Computed values

| Compound | Space group | Method | Fermi-level density of states [per eV per atom] |
|---|---|---|---|
| In2Ga4Sn3 | C2/m | r2SCAN | 0.43 |
| BaLaZn2Si2 | P-3m1 | r2SCAN | 0.57 |